Calculated properties

[HSE06 ΔSCF on r²SCAN+rVV10 geometries] α-cristobalite SiO2(101) surface with 4.9 single silanol groups per nm², Cl atom (in Cl4HOSi2; bonded to Si; one of 4 alike) of the adsorbed product of the step O-Si(SiCl3)Cl2* + H2O → O-Si(SiCl3)Cl(OH)* + HCl (earlier: Si2Cl6 binds at O-H and loses Cl as HCl; SiCl3 = trichlorosilyl), θ = 0.61 nm⁻² (remark: not checked against measurements; the product may have lower forms): ΔE_B(Cl 2p3/2) relative to Si-bonded Cl in Si2Cl6 gas = -0.36 eV
[RPBE ΔSCF on r²SCAN+rVV10 geometries] Ru(0001)-p(2×2)-O (θ = 1/4, hcp sites), Cl atom (in Cl3Hf; bonded to Hf, and to Ru of the surface; one of 2 alike) of the adsorbed product of the step HfCl4 → HfCl3* + Cl*, θ = 0.99 nm⁻² (remark: not checked against measurements; the product may have lower forms): Cl 2p3/2 binding energy shift relative to Cl bonded to Hf in gas-phase HfCl4 (work function of the adsorbate-free surface added) = -2.46 eV